Simulation summary

[PBE0-D3(BJ)] gas-phase reaction W(tBu)F5 → WF5 + tBu: W-C bond distance to the departing ligand in the reactant complex = 2.162 angstrom, total Wiberg-Mayer bond order to the leaving ligand = 0.80, relaxed force constant of the dissociating bond = 229 N/m, Σq_Bader over the atoms of the leaving ligand, reactant state = -0.10 e, vertical electronic dissociation energy (unrelaxed fragments) = 279 kJ mol⁻¹
[harmonic transition-state theory on RPBE//rev-vdW-DF2] the reaction CH2C(C)C* + O* → CHC(C)C* + OH* on Ru(10-15): log10 k_fwd (s⁻¹ per site, unit coverages) at 200 °C = -7.7, log10 k_fwd (s⁻¹ per site, unit coverages) at 300 °C = -4.1, log10 k_fwd (s⁻¹ per site, unit coverages) at 400 °C = -1.5, log₁₀(k_−1/s⁻¹), reverse step, per site with θ = 1 for each reacting adsorbate, T = 300 °C = 4.0